{"compound": "Ti(N(CH3)2)4 adsorbed on Si-terminated C54-TiSi2(111)", "method": "detailed balance with unit sticking on r2SCAN+rVV10//rev-vdW-DF2", "remark": "the same calculation in rev-vdW-DF2 missed its lab check on binding energies", "log10 of the rate constant for desorption in s⁻¹ at 200 °C": 2.3, "log10 of the rate constant for desorption in s⁻¹ at 300 °C": 5.8, "log10 of the rate constant for desorption in s⁻¹ at 400 °C": 8.2}
{"compound": "CH3CH2CH3/Ru(10-15) adsorption system", "method": "detailed balance with unit sticking on r2SCAN+rVV10//rev-vdW-DF2", "remark": "the same calculation in rev-vdW-DF2 missed its lab check on binding energies", "log10 of the rate constant for desorption in s⁻¹ at 200 °C": 6.5, "log10 of the rate constant for desorption in s⁻¹ at 300 °C": 8.1, "log10 of the rate constant for desorption in s⁻¹ at 400 °C": 9.2}
{"compound": "AlH2Cl adsorbed on Cu(111)", "method": "detailed balance with unit sticking on optB88-vdW//rev-vdW-DF2", "remark": "the same calculation in rev-vdW-DF2 missed its lab check on binding energies", "log10 of the rate constant for desorption in s⁻¹ at 200 °C": 0.9, "log10 of the rate constant for desorption in s⁻¹ at 300 °C": 3.6, "log10 of the rate constant for desorption in s⁻¹ at 400 °C": 5.5}
{"compound": "AlCl/Mo(321) adsorption system", "method": "detailed balance with unit sticking on rev-vdW-DF2", "remark": "this method missed its lab check on binding energies", "log10 of the rate constant for desorption in s⁻¹ at 200 °C": -21.6, "log10 of the rate constant for desorption in s⁻¹ at 300 °C": -15.0, "log10 of the rate constant for desorption in s⁻¹ at 400 °C": -10.4}
{"compound": "AlI adsorbed on Al3Sc(111) exposing both Al and Sc atoms", "method": "detailed balance with unit sticking on rev-vdW-DF2", "remark": "this method missed its lab check on binding energies", "log10 of the rate constant for desorption in s⁻¹ at 200 °C": -5.6, "log10 of the rate constant for desorption in s⁻¹ at 300 °C": -1.9, "log10 of the rate constant for desorption in s⁻¹ at 400 °C": 0.8}
{"compound": "SiCl(CH3)3 adsorbed on Ni(111)", "method": "detailed balance with unit sticking on rev-vdW-DF2", "remark": "this method missed its lab check on binding energies", "log10 of the rate constant for desorption in s⁻¹ at 200 °C": 10.3, "log10 of the rate constant for desorption in s⁻¹ at 300 °C": 11.2, "log10 of the rate constant for desorption in s⁻¹ at 400 °C": 11.8}
{"compound": "NO adsorbed on Co/Si-terminated CoSi2(110)", "method": "detailed balance with unit sticking on rev-vdW-DF2", "remark": "this method missed its lab check on binding energies", "log10 of the rate constant for desorption in s⁻¹ at 200 °C": -6.2, "log10 of the rate constant for desorption in s⁻¹ at 300 °C": -2.4, "log10 of the rate constant for desorption in s⁻¹ at 400 °C": 0.3}
{"compound": "HMe-amd adsorbed on Al/Ni-terminated NiAl(110)", "system": "HMe-amd: N,N'-dimethylacetamidine", "method": "detailed balance with unit sticking on rev-vdW-DF2", "remark": "this method missed its lab check on binding energies", "log10 of the rate constant for desorption in s⁻¹ at 200 °C": 6.4, "log10 of the rate constant for desorption in s⁻¹ at 300 °C": 8.8, "log10 of the rate constant for desorption in s⁻¹ at 400 °C": 10.4}
{"compound": "CH3Br adsorbed on Si-terminated NbSi2(10-12)", "method": "detailed balance with unit sticking on optB88-vdW//rev-vdW-DF2", "remark": "the same calculation in rev-vdW-DF2 missed its lab check on binding energies", "log10 of the rate constant for desorption in s⁻¹ at 200 °C": 10.2, "log10 of the rate constant for desorption in s⁻¹ at 300 °C": 11.0, "log10 of the rate constant for desorption in s⁻¹ at 400 °C": 11.5}
{"compound": "SiH3Cl adsorbed on Ru/Si-terminated CsCl-type RuSi(110)", "method": "detailed balance with unit sticking on RPBE//rev-vdW-DF2", "remark": "the same calculation in rev-vdW-DF2 missed its lab check on binding energies; some starts fell apart, so it may be short-lived", "log10 of the rate constant for desorption in s⁻¹ at 200 °C": 6.9, "log10 of the rate constant for desorption in s⁻¹ at 300 °C": 8.5, "log10 of the rate constant for desorption in s⁻¹ at 400 °C": 9.7}
{"compound": "CH3N(CH3)CHCH2 on the Ni/Si-terminated NiSi(010) surface (b < a < c setting)", "method": "detailed balance with unit sticking on rev-vdW-DF2", "remark": "this method missed its lab check on binding energies", "log10 of the rate constant for desorption in s⁻¹ at 200 °C": -1.6, "log10 of the rate constant for desorption in s⁻¹ at 300 °C": 2.1, "log10 of the rate constant for desorption in s⁻¹ at 400 °C": 4.6}
{"compound": "cyclo[CH2CH2CH2CH2CH2] adsorbed on Al-terminated θ-CuAl2(001)", "method": "detailed balance with unit sticking on optB88-vdW//rev-vdW-DF2", "remark": "the same calculation in rev-vdW-DF2 missed its lab check on binding energies", "log10 of the rate constant for desorption in s⁻¹ at 200 °C": 10.8, "log10 of the rate constant for desorption in s⁻¹ at 300 °C": 11.5, "log10 of the rate constant for desorption in s⁻¹ at 400 °C": 12.0}